Computed values

Calculations on ordered In0.4Al0.2Ga0.4P0.8As0.2 [Cm] with r²SCAN+D4 (remark: doubtful: it includes the strain energy of another functional's geometry) yield an energy of mixing from In2Al3P4As and In2Ga3P4As in the Imm2 structure of -0.882 meV/atom. Calculations on La2MgY(110) [P4mm] (10.4 Å film) with HISS (remark: doubtful: it includes the strain energy of another functional's geometry) yield a surface energy of 0.80 J/m². With r²SCAN, we obtain for an antimony atom occupying a bismuth lattice site (SbBi) in Bi2OS2 [Ibam] (1 in 12) a substitution energy of 0.12 eV. Calculations on a cadmium atom occupying a titanium lattice site (CdTi) in Cr3Si-type PtTi3 (8.33% Cd) with HSE06 yield a density of states within about 0.4 eV of the Fermi level of 0.726 states/eV per atom. Calculations on AlMn2Si [P4/mmm] with PET-OMat-S (machine-learned potential) (remark: without LO-TO splitting) yield a top optical phonon of 347 cm⁻¹. With HSE06, we obtain for La5O12Sn2 [C2/m] a density of states within about 0.4 eV of the Fermi level of 0.742 states/eV per atom. Calculations on Mg2Zn3S3O2 [P1] with PBEsol yield a mean electronic relative permittivity of 5.135 and a long-wavelength refractive index (mean over directions) of 2.266. Calculations on a neutral La vacancy in LaScGa2 [P4/mmm] (32-atom cell, from the pure elements) with PBEsol yield a defect formation energy of 1.82 eV. Calculations on ordered Zr3In0.75Ga0.25 [P4/mmm] with LDA yield a density of states within about 0.4 eV of the Fermi level of 0.965 states/eV per atom. Calculations on Sn substituting for Ge in Ba2GeSe4 [P21/m] (1 in 4) with r²SCAN yield a lattice constant a of 7.197 Å, a lattice constant b of 7.176 Å, a lattice constant c of 9.168 Å, a mean distance from the doped site to its 4 nearest neighbours of 2.511 Å and a change in volume per atom of 1.616 %. With r²SCAN, we obtain for a neutral rhodium-on-scandium antisite (RhSc) in CRh3Sc [Pm-3m] (35-atom cell, from the pure elements) a defect formation energy of 4.67 eV. With PBEsol+DMFT, we obtain for Al2Cd4Fe [C2/m] a largest lasting moment of a d shell in the paramagnet of 1.026 μB, a largest instantaneous moment of a d shell of 1.939 μB and a mass enhancement of the quasiparticles of 1.896.